DFT results

Task: estimate the PBEsol's bands and phonons, by Fröhlich's formula result for tetragonal RaTe$_{3}$ (P-42$_{1}$m).
Answer: Fröhlich α (greater of the electron and hole values) 1.5